First-principles data

When trigonal Mo₄NbTi (P3m1, No. 156) is calculated with DFT-PBEsol, the c-axis resistivity scaling figure of merit (ρ_0λ) is 9.442 10⁻¹⁶ Ω m², the ν_H is 0.342, the v_L (polycrystal) is 6.076 km/s, the transverse acoustic velocity v_T in polycrystalline form is 2.979 km/s and the θ_D from the mean sound velocity is 398.7 K.
We ran r²SCAN+D3(BJ) on trigonal Ba₂O₆Os (P-3m1, No. 164) and found that its calculated direct gap E_g,dir is 1.535 eV.
When tetragonal GeK₂MgSe₄ (I-42m, No. 121) is calculated with MS-B86bl, the mean atomic volume is 29.4 Å³ per atom.
When tetragonal Ga₂SSi (I-42d, No. 122) is calculated with DFT-r2SCAN, the density is 3.850 g/cc, the mean NN distance is 2.392 Å, the unit-cell parameter a is 5.536 Å, the lattice parameter c is 11.24 Å and the ⟨d⟩ from the S site to its 4 NNs is 2.444 Å.